Simulation summary

Within HSE06 on r2SCAN geometries, a Ga atom (bonded to 5 O; 3.87 Å from the defect) at an O vacancy holding one H (charge -1; as H on metal; the missing O was bonded to 1 In, 1 Ga and 2 Zn; nearest metals Zn at 1.9 Å, Ga at 1.9 Å, In at 2.3 Å, Zn at 2.4 Å and Ga at 3.5 Å) in InGaZnO$_{4}$ (amorphous, low density, 5.53 g/cm³) (remark: such values missed their lab check; a learned potential made the glass; it may ionize in a larger cell; metals trap two of the electrons, and in HSE06 such forms are almost never as stable as charge +1; the sign means little, as η is near 1) is found to have a nuclear quadrupole coupling constant C_Q of ⁷¹Ga of 15.1 MHz.